Simulation summary

r2SCAN+rVV10 run on Si0.05B0.18C0.6N0.17 glass (density 2.311 g/cm³) (remark: a learned potential made the glass) finished: modulus of elasticity = 223 GPa, average coordination number = 3.18, average nearest-neighbor bond length = 1.512 Å, formation energy relative to the pure elements = 0.113 eV per atom, pressure (−Tr(σ)/3) = 1.5 GPa
r2SCAN+rVV10 run on H40Si33N17O10 glass (density 2.318 g/cm³) (remark: a learned potential made the glass) finished: modulus of elasticity = 89.5 GPa, average nearest-neighbor bond length = 1.774 Å, formation energy relative to the pure elements = -0.705 eV per atom, pressure (−Tr(σ)/3) = 6.6 GPa
r2SCAN+rVV10 run on H0.42Si0.24C0.23N0.11 glass (density 2.406 g/cm³) (remark: a learned potential made the glass) finished: modulus of elasticity = 164 GPa, average nearest-neighbor bond length = 1.810 Å, formation energy relative to the pure elements = -0.174 eV per atom, pressure (−Tr(σ)/3) = 9.7 GPa
r2SCAN+rVV10 run on amorphous H48Si24C17N11 at 2.296 g/cm³ (remark: a learned potential made the glass) finished: modulus of elasticity = 129 GPa, average nearest-neighbor bond length = 1.799 Å, formation energy relative to the pure elements = -0.213 eV per atom, pressure (−Tr(σ)/3) = 11 GPa
r2SCAN+rVV10 run on B0.57Si0.24N0.13H0.06 glass (density 2.046 g/cm³) (remark: a learned potential made the glass) finished: modulus of elasticity = 142 GPa, average coordination number = 4.68, average nearest-neighbor bond length = 1.860 Å, formation energy relative to the pure elements = -0.0267 eV per atom, pressure (−Tr(σ)/3) = -2.0 GPa
r2SCAN+rVV10 run on amorphous C64B18N18 at 2.309 g/cm³ (remark: a learned potential made the glass) finished: modulus of elasticity = 246 GPa, average coordination number = 3.03, average nearest-neighbor bond length = 1.444 Å, formation energy relative to the pure elements = 0.159 eV per atom, pressure (−Tr(σ)/3) = 4.6 GPa
r2SCAN+rVV10 run on Si0.05C0.95 glass (density 2.720 g/cm³) (remark: a learned potential made the glass) finished: modulus of elasticity = 415 GPa, average coordination number = 3.40, average nearest-neighbor bond length = 1.532 Å, formation energy relative to the pure elements = 0.601 eV per atom, pressure (−Tr(σ)/3) = 3.7 GPa
r2SCAN+rVV10 run on C–H glass (90 at.% C and 10 at.% H, density 3.112 g/cm³) (remark: a learned potential made the glass) finished: modulus of elasticity = 738 GPa, average coordination number = 3.75, average nearest-neighbor bond length = 1.515 Å, formation energy relative to the pure elements = 0.508 eV per atom, pressure (−Tr(σ)/3) = 18 GPa
r2SCAN+rVV10 run on C95B5 glass (density 3.193 g/cm³) (remark: a learned potential made the glass) finished: modulus of elasticity = 795 GPa, average coordination number = 3.83, average nearest-neighbor bond length = 1.545 Å, formation energy relative to the pure elements = 0.543 eV per atom, pressure (−Tr(σ)/3) = 5.6 GPa
r2SCAN+rVV10 run on amorphous H50C38Si12 at 2.113 g/cm³ (remark: a learned potential made the glass) finished: modulus of elasticity = 145 GPa, average nearest-neighbor bond length = 1.732 Å, formation energy relative to the pure elements = 0.0676 eV per atom, pressure (−Tr(σ)/3) = 13 GPa
r2SCAN+rVV10 run on amorphous C65B29N6 at 2.743 g/cm³ (remark: a learned potential made the glass) finished: modulus of elasticity = 435 GPa, average coordination number = 3.63, average nearest-neighbor bond length = 1.545 Å, formation energy relative to the pure elements = 0.347 eV per atom, pressure (−Tr(σ)/3) = 8.2 GPa
r2SCAN+rVV10 run on C0.85H0.15 glass (density 2.338 g/cm³) (remark: a learned potential made the glass) finished: modulus of elasticity = 311 GPa, average coordination number = 3.25, average nearest-neighbor bond length = 1.467 Å, formation energy relative to the pure elements = 0.449 eV per atom, pressure (−Tr(σ)/3) = 2.0 GPa
r2SCAN+rVV10 run on Si0.83C0.12N0.05 glass (density 2.417 g/cm³) (remark: a learned potential made the glass) finished: modulus of elasticity = 137 GPa, average nearest-neighbor bond length = 2.214 Å, formation energy relative to the pure elements = 0.169 eV per atom, pressure (−Tr(σ)/3) = -2.4 GPa
r2SCAN+rVV10 run on amorphous B52N28Si20 at 2.485 g/cm³ (remark: a learned potential made the glass) finished: modulus of elasticity = 217 GPa, average coordination number = 3.95, average nearest-neighbor bond length = 1.755 Å, formation energy relative to the pure elements = -0.354 eV per atom, pressure (−Tr(σ)/3) = 0.56 GPa
r2SCAN+rVV10 run on Bi2O3-ZrO2 glass (33.3 mol% Bi2O3, balance ZrO2) (remark: a learned potential made the glass) finished: modulus of elasticity = 79.4 GPa, average coordination number of the cations = 5.80, average nearest-neighbor bond length = 2.197 Å, formation energy relative to the pure elements = -2.57 eV per atom
r2SCAN+rVV10 run on C0.4Si0.39H0.21 glass (density 2.550 g/cm³) (remark: a learned potential made the glass) finished: modulus of elasticity = 234 GPa, average nearest-neighbor bond length = 1.904 Å, formation energy relative to the pure elements = 0.0535 eV per atom, pressure (−Tr(σ)/3) = -3.1 GPa
r2SCAN+rVV10 run on C50Si43O7 glass (density 2.719 g/cm³) (remark: a learned potential made the glass) finished: modulus of elasticity = 253 GPa, average nearest-neighbor bond length = 1.865 Å, formation energy relative to the pure elements = -0.0155 eV per atom, pressure (−Tr(σ)/3) = -7.3 GPa
r2SCAN+rVV10 run on Si0.3C0.56N0.14 glass (density 2.972 g/cm³) (remark: a learned potential made the glass) finished: modulus of elasticity = 322 GPa, average coordination number = 3.59, average nearest-neighbor bond length = 1.720 Å, formation energy relative to the pure elements = 0.133 eV per atom, pressure (−Tr(σ)/3) = 5.1 GPa
r2SCAN+rVV10 run on N0.38Si0.32H0.3 glass (density 2.687 g/cm³) (remark: a learned potential made the glass) finished: modulus of elasticity = 183 GPa, average nearest-neighbor bond length = 1.755 Å, formation energy relative to the pure elements = -0.690 eV per atom, pressure (−Tr(σ)/3) = 5.2 GPa
r2SCAN+rVV10 run on C0.63Si0.29H0.08 glass (density 1.971 g/cm³) (remark: a learned potential made the glass) finished: modulus of elasticity = 132 GPa, average nearest-neighbor bond length = 1.774 Å, formation energy relative to the pure elements = 0.461 eV per atom, pressure (−Tr(σ)/3) = -2.5 GPa
r2SCAN+rVV10 run on C0.85Si0.1H0.05 glass (density 2.680 g/cm³) (remark: a learned potential made the glass) finished: modulus of elasticity = 339 GPa, average coordination number = 3.43, average nearest-neighbor bond length = 1.582 Å, formation energy relative to the pure elements = 0.553 eV per atom, pressure (−Tr(σ)/3) = 4.3 GPa
r2SCAN+rVV10 run on C0.9Si0.1 glass (density 3.077 g/cm³) (remark: a learned potential made the glass) finished: modulus of elasticity = 527 GPa, average coordination number = 3.72, average nearest-neighbor bond length = 1.605 Å, formation energy relative to the pure elements = 0.629 eV per atom, pressure (−Tr(σ)/3) = 9.6 GPa
r2SCAN+rVV10 run on amorphous C80B20 at 3.084 g/cm³ (remark: a learned potential made the glass) finished: modulus of elasticity = 623 GPa, average coordination number = 3.92, average nearest-neighbor bond length = 1.562 Å, formation energy relative to the pure elements = 0.543 eV per atom, pressure (−Tr(σ)/3) = 15 GPa
r2SCAN+rVV10 run on C0.29B0.27N0.23H0.21 glass (density 2.396 g/cm³) (remark: a learned potential made the glass) finished: modulus of elasticity = 247 GPa, average coordination number = 3.38, average nearest-neighbor bond length = 1.492 Å, formation energy relative to the pure elements = -0.244 eV per atom, pressure (−Tr(σ)/3) = 9.8 GPa